Computed values

## MgHgSe2 (space group P3m1)
MACE-MPA-0 (machine-learned potential) results
E_form: -0.73 eV atom⁻¹

## O4ScTa (space group I4_1md)
DFT-r2SCAN results
E_form: -3.48 eV atom⁻¹